DFT results

YOs<sub>2</sub>C<sub>2</sub> (P-3m1, trigonal)
functional: r²SCAN
volume: 13.3 Å³ per atom

CuNCl (P3m1)
functional: r2SCAN+D3
volume: 19.3 Å³ per atom

cubic perovskite CsVF<sub>3</sub>
functional: r2SCAN+U
volume: 15.7 Å³ per atom

Mn9Be5Si13 (I4mm)
functional: GGA-PBEsol
volume: 10.4 Å³ per atom